Computed values

1. BaSrBiTaO₆ (space group Pc), (100)-oriented surface: r2SCAN surface energy per unit area 0.75 J/m2
2. Bi₂O₂S (bismuth oxysulfide) (space group Pnnm), (021)-oriented surface: r2SCAN+rVV10 surface energy per unit area 0.68 J/m2
3. V₇Ir (space group I4/mmm), (101)-oriented surface: r2SCAN surface energy per unit area 3.12 J/m2
4. ZrNi₂Si₂ (space group I4/mmm), (103)-oriented surface, NM calculation: r2SCAN surface energy per unit area 1.81 J/m2
5. Y₂Si₂O₇ (yttrium disilicate) (space group P4₁2₁2), (001)-oriented surface: r2SCAN surface energy per unit area 1.17 J/m2
6. SrY2Al2Ge2Te3 (space group Cm), (111) surface: r2SCAN+rVV10 surface energy per unit area 0.71 J/m2
7. Ta2ReZn (space group Fm-3m), (210) surface: PBEsol surface energy per unit area 2.36 J/m2
8. YZrOs₄ (space group P6₃mc), (213̄0)-oriented surface: r2SCAN surface energy per unit area 2.57 J/m2
9. Ti₃Os₄Ge (space group Im3̄m), (211)-oriented surface: PBEsol surface energy per unit area 3.11 J/m2
10. TaSbO5 (space group P2/c), (100) surface: r2SCAN (remark: may be polar) surface energy per unit area 1.02 J/m2
11. tetragonal CaTiO3 (space group I4/mcm), (310) surface: r2SCAN surface energy per unit area 1.27 J/m2
12. NbGa₂Al (space group I4/mmm), (112)-oriented surface: r2SCAN surface energy per unit area 1.53 J/m2
13. CoSiTe (space group P2₁/c), (001)-oriented surface, NM calculation: r2SCAN+rVV10 surface energy per unit area 1.24 J/m2
14. PaMnRu₂ (space group R3̄m), (101̄1)-oriented surface: r2SCAN surface energy per unit area 1.66 J/m2
15. MnFe₆Si (space group Pm3̄), (312)-oriented surface: r2SCAN surface energy per unit area 2.12 J/m2
16. Ca₂Y₂CuAu₃Si₄ (space group P3̄m1), (011̄2)-oriented surface: r2SCAN surface energy per unit area 1.18 J/m2
17. Mg₂As₂O₇ (magnesium pyroarsenate) (space group P2₁/c), (110)-oriented surface: r2SCAN surface energy per unit area 0.61 J/m2
18. MnTa₃O₆ (space group Immm), (101)-oriented surface: r2SCAN surface energy per unit area 0.88 J/m2
19. IrAs2 (space group P2/c), (011) surface: r2SCAN surface energy per unit area 1.24 J/m2
20. Pd₄Pt₂Au₃Bi (space group I4/mmm), (101)-oriented surface: r2SCAN+rVV10 surface energy per unit area 1.69 J/m2
21. LiBeGaAs₂ (space group P4̄m2), (113)-oriented surface: r2SCAN surface energy per unit area 0.65 J/m2
22. TiIr4Ga3 (space group Im-3m), (211) surface: r2SCAN surface energy per unit area 1.56 J/m2
23. Sr₅Bi₃ (space group P6₃/mcm), (112̄1)-oriented surface: r2SCAN+rVV10 surface energy per unit area 0.70 J/m2
24. CdSiP₂ (cadmium silicon phosphide) (space group P4₁2₁2), (201)-oriented surface: r2SCAN+rVV10 (remark: may be polar) surface energy per unit area 0.78 J/m2
25. Ta₂NiOs₃Rh₂ (space group P4̄m2), (112)-oriented surface, NM calculation: r2SCAN surface energy per unit area 2.78 J/m2
26. Y₂GaSn (space group P2₁/m), (201̄)-oriented surface: r2SCAN surface energy per unit area 1.13 J/m2
27. D0a Cu₃Al, (121)-oriented surface: r2SCAN+rVV10 surface energy per unit area 1.87 J/m2
28. KBaPdTaO₆ (space group F4̄3m), (311)-oriented surface: r2SCAN+rVV10 (remark: may be polar) surface energy per unit area 1.57 J/m2
29. Nb₆PdAu (space group Pm3̄), (111)-oriented surface: r2SCAN surface energy per unit area 2.30 J/m2
30. Pd₅Sb₃ (space group C2/c), (301̄)-oriented surface: r2SCAN surface energy per unit area 0.64 J/m2
31. V₃WRe₄OsAl (space group I4/mmm), (116)-oriented surface: r2SCAN surface energy per unit area 3.54 J/m2
32. SrBeF₄ (strontium fluoroberyllate) (space group P2₁/c), (111)-oriented surface: r2SCAN surface energy per unit area 0.52 J/m2